Simulation summary

1. ordered LaIn0.5Ga0.5 (No. 123), (100)-oriented surface, terminated by half a plane of InGa over 2 La: r²SCAN tensile surface stress averaged over directions 0.8 N/m
2. strontium gold phosphide (SrAu2P4) (No. 70), (013)-oriented surface, terminated by half a plane of SrAu2 over P: r²SCAN tensile surface stress averaged over directions 0.3 N/m
3. Ca6Ag3Ge5 (Cm), (010) surface, ending in Ca6Ag3Ge5 over Ca6Ag3Ge5: r²SCAN tensile surface stress averaged over directions 0.3 N/m
4. orthorhombic NiGe (Pnma), (101) surface, ending in Ge over Ge and 2 Ni: r²SCAN tensile surface stress averaged over directions 2.8 N/m